{"formula": "YSc₃In₃N₇ (yttrium scandium indium nitride)", "sg": "Cm", "case": "neutral yttrium antisite on the scandium site (site 2 of 3), 42-atom cell, from the pure elements", "xc": "SCAN+rVV10", "remark": "doubtful: it includes the strain energy of another functional's geometry", "E_form [eV]": 0.35}
{"formula": "intermetallic Zr₃Rh₂AuAl₃", "sg": "P6̄2m", "case": "neutral gold antisite on the zirconium site, 27-atom cell", "xc": "r2SCAN", "electronic DOS in a window of about ±0.4 eV centered on the Fermi energy [states/eV per atom]": 0.445}
{"formula": "intermetallic La₂Pd₄GaAl₃", "sg": "C222", "case": "hafnium substituting for lanthanum, 1 in 6", "xc": "r2SCAN", "remark": "doubtful: the cells may differ in a second way, such as a distortion that only some of them made, so their differences needn't come from the stated change", "electronic DOS in a window of about ±0.4 eV centered on the Fermi energy [states/eV per atom]": 0.633}
{"formula": "Mo6SnSe8", "sg": "R-3", "xc": "r2SCAN", "electronic DOS in a window of about ±0.4 eV centered on the Fermi energy [states/eV per atom]": 0.436}
{"formula": "MgLa₂IrO₆ (magnesium lanthanum iridium oxide)", "case": "(010) slab, about 8 Å thick", "xc": "PBEsol", "remark": "doubtful", "electronic DOS in a window of about ±0.2 eV centered on the Fermi energy [states/eV per atom]": 0.368, "spin polarization P close to the Fermi level [%]": -69.19}
{"formula": "LaIrPtSi2", "sg": "P4/nmm", "xc": "WC", "electronic DOS in a window of about ±0.2 eV centered on the Fermi energy [states/eV per atom]": 0.349}
{"formula": "orthorhombic InAgSe₂(010) slab", "case": "4.3 Å film", "xc": "r2SCAN", "electron affinity (EA) [eV]": 3.83}
{"formula": "TiNa₂GeO₅", "sg": "P4/nmm", "case": "neutral germanium vacancy, 36-atom cell", "xc": "r2SCAN", "remark": "doubtful", "theoretical largest gap near EF [eV]": 2.279}
{"formula": "Pb₇STe₆", "sg": "P1̄", "xc": "r2SCAN", "a [Å]": 4.568, "lattice constant b [Å]": 7.907, "unit cell dimension c [Å]": 13.67}
{"formula": "Fr₂NaFeCl₆ (francium sodium iron chloride)", "sg": "Fm3̄m", "case": "neutral native iron interstitial, 30-atom cell", "xc": "r2SCAN", "maximum change in position of a host atom [Å]": 0.520}
{"formula": "NaAlF4", "sg": "Cmcm", "case": "(110) surface, 3.5 Å film", "xc": "r2SCAN", "theoretical electronic band gap [eV]": 7.09}
{"formula": "Co2ZrSi2", "sg": "I4/mmm", "case": "Pb substituting for Si, 1 in 10", "xc": "r²SCAN-L", "electronic DOS in a window of about ±0.4 eV centered on the Fermi energy [states/eV per atom]": 0.620}
{"formula": "CoPt₂Ni₂Si₄ (cobalt platinum nickel silicide)", "sg": "P3m1", "case": "(112̄0)-oriented surface, 7.8 Å film", "xc": "r²SCAN+rVV10", "electronic DOS in a window of about ±0.2 eV centered on the Fermi energy [states/eV per atom]": 0.592}
{"formula": "intermetallic TmAu₂(001) slab", "sg": "I4/mmm", "case": "4.5 Å film", "xc": "r2SCAN", "electronic DOS in a window of about ±0.2 eV centered on the Fermi energy [states/eV per atom]": 1.171, "spin polarization P close to the Fermi level [%]": -81.32, "largest local spin magnetic moment μ_spin [μB]": 1.425}
{"formula": "SrNi4In2", "sg": "I4/mcm", "xc": "PBEsol", "lowest optical phonon frequency at Γ (imaginary shown as negative) [cm⁻¹]": 64.18}
{"formula": "CaPdNi₃B (calcium palladium nickel boride)", "sg": "P6/mmm", "case": "neutral calcium antisite on the nickel site, 36-atom cell, from the pure elements", "xc": "PBEsol", "E_form [eV]": 2.22}
{"formula": "intermetallic TiPtAu(110) slab", "sg": "I4mm", "case": "11.8 Å film", "xc": "r²SCAN+SOC", "WF [eV]": 4.82}
{"formula": "Sr₂LiSiO₄F", "sg": "P2₁/m", "case": "zinc substituting for lithium, 1 in 4", "xc": "r2SCAN", "substitution energy E_sub [eV]": 4.29}
{"formula": "intermetallic Ti₂MoAu(110) slab", "sg": "Fm3̄m", "case": "4.5 Å film", "xc": "PET-OMAD-S (machine-learned potential)", "surface energy γ [J/m²]": 1.89}
{"formula": "SnGe₁₁ (tin germanide)", "sg": "C222", "xc": "r2SCAN", "a [Å]": 5.752, "lattice constant b [Å]": 17.25, "unit cell dimension c [Å]": 5.755}
{"formula": "BaWN₃ (barium tungsten nitride)", "sg": "P1", "case": "carbon substituting for nitrogen (site 6 of 6), 16.7% C", "xc": "HSE06", "theoretical largest gap near EF [eV]": 0.628, "theoretical E_gap (HOMO-LUMO) [eV]": 0.628, "net spin magnetic moment per cell [μB]": 1, "largest local spin magnetic moment μ_spin [μB]": 0.121}
{"formula": "CaCuAs (calcium copper arsenide)", "sg": "P6̄m2", "xc": "PBEsol", "electronic DOS in a window of about ±0.4 eV centered on the Fermi energy [states/eV per atom]": 0.247}
{"formula": "Zr₃ON", "sg": "R3c", "xc": "r2SCAN", "theoretical electronic band gap [eV]": 0.00}
{"formula": "AgCsSiAs₂", "sg": "C2/m", "case": "neutral silver vacancy, 30-atom cell", "xc": "DD-RSH-CAM", "theoretical largest gap near EF [eV]": 0.873, "largest local spin magnetic moment μ_spin [μB]": 0.145}